Computed values

CsI2 [C2/m] | GAM | theoretical energy band gap 1.63 eV
MgCd$_{2}$WO$_{6}$ [No. 146], +1.5% shear, axes [0001] and [11$\bar{2}$0] | GW (G0W0@HSE06) | theoretical energy band gap 4.25 eV
In$_{2}$ZrF$_{6}$ [No. 164] | DFT-HSE06 | theoretical energy band gap 3.86 eV
Rb$_{2}$TlInO$_{4}$ [No. 10], ε$_{biax}$ = +2% in the (010) plane, all other strains zero | r2SCAN0 | theoretical energy band gap 3.30 eV
MgZn2SSe2 [Cmc21] | DFT-PBEsol | theoretical energy band gap 1.96 eV
Si$_{2}$S$_{3}$O [No. 5], +3% biaxial strain parallel to (010) | TASK | theoretical energy band gap 4.54 eV
MgBiS2I [C2/m] | vdW-DF-cx | theoretical energy band gap 1.76 eV
NaLaVO$_{4}$ [No. 129], -2.25% uniaxial strain parallel to [001] | PBEsol+DMFT (remark: not the ground state) | theoretical energy band gap 0.32 eV
SrPbCd$_{2}$O$_{2}$S$_{2}$ [No. 156] | HSE03 | theoretical energy band gap 2.55 eV
RbLi2BiBr3Cl3 [P1, No. 1], +1% biaxial strain in the (100) plane | DFT-PBEsol | theoretical energy band gap 3.48 eV
AlScZr2 [P4mm] | LAK | theoretical energy band gap 0.00 eV
SnGe2 [I41/amd] | DFT-HSE06 | theoretical energy band gap 0.00 eV
AuAgIn2O4 [P-6m2], at 4 GPa | DFT-HSE06 | theoretical energy band gap 0.81 eV
ordered BeSnP$_{1.5}$As$_{0.5}$ [No. 5], -2.4% biaxial strain parallel to (001) | DD-r2SCANH | theoretical energy band gap 1.40 eV
HfTiSnPtSe$_{8}$ [No. 10] | rVV10 | theoretical energy band gap 0.00 eV
tetragonal Cs2MgPbTe4 [I-42m, No. 121] | LDA+SOC | theoretical energy band gap 0.00 eV
rock-salt magnesium selenide, -0.75% uniaxial strain parallel to [111] | DFT-HSE06 | theoretical energy band gap 2.60 eV; vs expt.: unstrained MgSe (zinc blende, F-43m): band gap 4.05 eV (300 K)
CdHg2ZnTeS3 [Amm2] | DFT-HSE06 | theoretical energy band gap 0.91 eV
RbScMnCl$_{6}$ [No. 149] | DFT (LDA) | theoretical energy band gap 2.06 eV
YInSe2 [R-3m] | DFT-r2SCAN | theoretical energy band gap 1.02 eV
ScZr$_{3}$N$_{4}$ [No. 65] | rVV10 | theoretical energy band gap 0.00 eV
La$_{2}$CaSnO$_{6}$ [No. 148], same cell size and shape as La$_{2}$PbSnO$_{6}$ | HSEsol | theoretical energy band gap 4.92 eV
LaYTl$_{2}$Te$_{4}$ [No. 10] | DFT-PBEsol | theoretical energy band gap 0.47 eV
ZrTi$_{2}$Pt$_{3}$Si$_{3}$ [No. 156] | DFT-HSE06 | theoretical energy band gap 1.78 eV